Computed values

With HSE06 on r2SCAN geometries, we obtain for an In atom (bonded to 6 O; 2.42 Å from the defect) at an O vacancy holding two H (charge +2; as one H on metal and a hydroxyl; the missing O was bonded to 4 In; nearest metals In at 2.0 Å, In at 2.3 Å, In at 2.4 Å, In at 2.9 Å and In at 4.0 Å) in amorphous In2O3 (remark: such values missed their lab check, which had only other elements; a learned potential made the glass) a quadrupole coupling C_Q of ¹¹⁵In of 257 MHz. Calculations on an In atom (bonded to 5 O; to 6 O without the defect; 1.88 Å from the defect) at an O vacancy (charge 0; the missing O was bonded to 3 In; nearest metals In at 1.8 Å, In at 1.9 Å, In at 2.2 Å, Zn at 3.4 Å and Zn at 3.5 Å) in amorphous In-Zn oxide (In:Zn = 5:1) with HSE06 on r2SCAN geometries (remark: such values missed their lab check, which had only other elements; a learned potential made the glass; it may ionize in a larger cell; includes a lasting rearrangement of the glass) yield a quadrupole coupling C_Q of ¹¹⁵In of -126 MHz. With r2SCAN meta-GGA, we obtain for an In atom (bonded to 5 O; 3.69 Å from the defect) at interstitial H (charge -1; as a hydroxyl; nearest metals In at 2.5 Å, In at 2.6 Å, In at 2.8 Å, In at 2.9 Å and In at 3.3 Å) in amorphous In-Zn oxide (In:Zn = 1:2) (remark: such values missed their lab check, which had only other elements; a learned potential made the glass; metals trap two of the electrons, and in HSE06 such forms are almost never as stable as charge +1; includes a lasting rearrangement of the glass) a quadrupole coupling C_Q of ¹¹⁵In of -165 MHz and a field-gradient asymmetry η of 0.64. Calculations on an In atom (bonded to 4 O; 3.80 Å from the defect) at interstitial H (charge -1; as a hydroxyl; nearest metals Ga at 2.3 Å, Zn at 2.5 Å, Zn at 3.0 Å, In at 3.2 Å and Zn at 3.4 Å) in a-InGaZnO (In:Ga:Zn = 1:3:2) with HSE06 on r2SCAN geometries (remark: such values missed their lab check, which had only other elements; a learned potential made the glass; metals trap two of the electrons, and in HSE06 such forms are almost never as stable as charge +1) yield a quadrupole coupling C_Q of ¹¹⁵In of -113 MHz. Calculations on an In atom (bonded to 5 O; 3.54 Å from the defect) at an O vacancy (charge 0; the missing O was bonded to 1 In, 1 Ga and 1 Zn; nearest metals Ga at 1.7 Å, Zn at 1.9 Å, In at 2.4 Å, Zn at 3.0 Å and Zn at 3.5 Å) in a-InGaZnO (In:Ga:Zn = 4:2:3) with r2SCAN meta-GGA (remark: such values missed their lab check, which had only other elements; a learned potential made the glass) yield a quadrupole coupling C_Q of ¹¹⁵In of -162 MHz and a field-gradient asymmetry η of 0.62. With r2SCAN with semicore states, we obtain for an In atom (bonded to 5 O at 2.06 to 2.37 Å) in amorphous oxide of In and Zn in the atomic ratio 1:5 (pristine, quenched model 4) (remark: such values missed their lab check, which had only other elements; a learned potential made the glass) a quadrupole coupling C_Q of ¹¹⁵In of -275 MHz. Calculations on an In atom (bonded to 7 O; to 5 O without the defect; 2.57 Å from the defect) at interstitial H (charge +1; as a hydroxyl; nearest metals Ga at 2.4 Å, In at 2.6 Å, In at 2.7 Å, In at 2.9 Å and Ga at 3.1 Å) in amorphous oxide of In and Ga in the atomic ratio 1:2 with LAK on r2SCAN geometries (remark: such values missed their lab check, which had only other elements; a learned potential made the glass) yield a quadrupole coupling C_Q of ¹¹⁵In of 163 MHz. Calculations on an In atom (bonded to 5 O; 2.57 Å from the defect) at interstitial H (charge -1; as a hydroxyl; nearest metals In at 2.6 Å, In at 2.6 Å, In at 3.0 Å, In at 3.0 Å and Ga at 3.2 Å) in amorphous In-Ga oxide (In:Ga = 3:1) with r2SCAN meta-GGA (remark: such values missed their lab check, which had only other elements; a learned potential made the glass; it may ionize in a larger cell; metals trap two of the electrons, and in HSE06 such forms are almost never as stable as charge +1; includes a lasting rearrangement of the glass) yield a quadrupole coupling C_Q of ¹¹⁵In of -210 MHz and a field-gradient asymmetry η of 0.50. Calculations on an In atom (bonded to 5 O and 1 H; to 6 O without the defect; 2.42 Å from the defect) at an O vacancy holding one H (charge -1; as H on metal; the missing O was bonded to 3 In and 1 Ga; nearest metals In at 1.6 Å, Ga at 1.7 Å, In at 2.4 Å, In at 2.4 Å and Ga at 3.6 Å) in amorphous oxide of In and Ga in the atomic ratio 1:1 with LAK on r2SCAN geometries (remark: such values missed their lab check, which had only other elements; a learned potential made the glass; metals trap two of the electrons, and in HSE06 such forms are almost never as stable as charge +1; the sign means little, as η is near 1) yield a quadrupole coupling C_Q of ¹¹⁵In of 209 MHz. Calculations on an In atom (with a share of the trapped electrons; neighbours O at 2.08, 2.18 and 2.32 Å; H at 2.19 Å; nearest metal In at 2.90 Å; 1.64 Å from the defect) at an O vacancy holding one H (charge -1; as H on metal; the missing O was bonded to 4 In; nearest metals In at 1.6 Å, In at 2.0 Å, In at 2.3 Å, In at 2.7 Å and In at 3.8 Å) in a-InGaZnO (In:Ga:Zn = 4:1:1) with HSE06 on r2SCAN geometries (remark: such values missed their lab check, which had only other elements; a learned potential made the glass; it may ionize in a larger cell; metals trap two of the electrons, and in HSE06 such forms are almost never as stable as charge +1) yield a quadrupole coupling C_Q of ¹¹⁵In of -283 MHz and a field-gradient asymmetry η of 0.60. With LAK on r2SCAN geometries, we obtain for an In atom (neighbours O at 2.07, 2.13, 2.14, 2.16 and 2.26 Å; nearest metal Zn at 3.09 Å; 3.61 Å from the defect) at interstitial H (charge +1; as a hydroxyl; nearest metals In at 2.5 Å, In at 2.6 Å, Zn at 2.6 Å, In at 2.7 Å and Zn at 2.7 Å) in amorphous In-Ga-Zn oxide (In:Ga:Zn = 5:1:3) (remark: such values missed their lab check, which had only other elements; a learned potential made the glass) a quadrupole coupling C_Q of ¹¹⁵In of 266 MHz and a field-gradient asymmetry η of 0.79. With r2SCAN meta-GGA, we obtain for an In atom (bonded to 6 O; 3.84 Å from the defect) at an O vacancy holding one H (charge +1; as H on metal; the missing O was bonded to 3 In and 1 Zn; nearest metals In at 2.2 Å, In at 2.3 Å, Zn at 2.7 Å, In at 2.7 Å and Zn at 3.6 Å) in a-InGaZnO (In:Ga:Zn = 10:1:1) (remark: such values missed their lab check, which had only other elements; a learned potential made the glass) a quadrupole coupling C_Q of ¹¹⁵In of -134 MHz and a field-gradient asymmetry η of 0.58. Calculations on an In atom (bonded to 6 O; 2.70 Å from the defect) at interstitial H (charge +1; as a hydroxyl; nearest metals Ga at 2.3 Å, Ga at 2.6 Å, In at 2.7 Å, Ga at 2.8 Å and In at 3.0 Å) in amorphous In-Ga-Zn oxide (In:Ga:Zn = 1:2:1) with r2SCAN meta-GGA (remark: such values missed their lab check, which had only other elements; a learned potential made the glass) yield a quadrupole coupling C_Q of ¹¹⁵In of 218 MHz and a field-gradient asymmetry η of 0.47. With r2SCAN meta-GGA, we obtain for an In atom (bonded to 6 O; 3.33 Å from the defect) at an O vacancy holding one H (charge +1; as H on metal; the missing O was bonded to 1 In, 1 Ga and 2 Zn; nearest metals Zn at 1.9 Å, Zn at 2.0 Å, Ga at 2.1 Å, In at 2.4 Å and In at 3.3 Å) in amorphous In-Ga-Zn oxide (In:Ga:Zn = 2:3:1) (remark: such values missed their lab check, which had only other elements; a learned potential made the glass) a quadrupole coupling C_Q of ¹¹⁵In of 154 MHz and a field-gradient asymmetry η of 0.66. Calculations on an In atom (bonded to 5 O; to 6 O without the defect; 3.88 Å from the defect) at an O vacancy holding one H (charge +1; as H on metal; the missing O was bonded to 2 In and 2 Ga; nearest metals Ga at 2.0 Å, In at 2.0 Å, In at 2.2 Å, Ga at 2.5 Å and Ga at 3.7 Å) in amorphous oxide of In and Ga in the atomic ratio 2:1 with HSE06 on r2SCAN geometries (remark: such values missed their lab check, which had only other elements; a learned potential made the glass) yield a quadrupole coupling C_Q of ¹¹⁵In of 359 MHz. With HSE06 on r2SCAN geometries, we obtain for an In atom (neighbours O at 2.05, 2.08, 2.09, 2.14 and 2.29 Å; nearest metal Ga at 3.03 Å; 2.59 Å from the defect) at an O vacancy (charge +2; the missing O was bonded to 1 In, 1 Ga and 1 Zn; nearest metals Zn at 1.8 Å, Ga at 2.0 Å, In at 2.6 Å, In at 3.3 Å and In at 3.4 Å) in a-InGaZnO (In:Ga:Zn = 3:1:2) (remark: such values missed their lab check, which had only other elements; a learned potential made the glass; the structure isn't a minimum in HSE06) a quadrupole coupling C_Q of ¹¹⁵In of 272 MHz and a field-gradient asymmetry η of 0.37.